Simulation summary

crystal & system & theory & remark & result \\
\hline
ZB InP & substitutional copper impurity at the indium site (Cu(In)), net spin 1 μB at charge -1 and 0 μB at charge -2 & DD-r²SCAN & - & charge-state transition level (-1/-2) referenced to the VBM 0.75 eV; charge-state transition level (-1/-2) under the CBM 0.73 eV \\
single selenium atom adsorbed on a suspended GaSe monolayer & - & HSE06 & the same atoms are lower as another defect; a charge is only barely stable; such values missed their lab check & charge-state transition level (0/-1) referenced to the VBM 2.72 eV; charge-state transition level (0/-1) under the CBM 0.12 eV; ε(0/-1) − E_vac -3.59 eV \\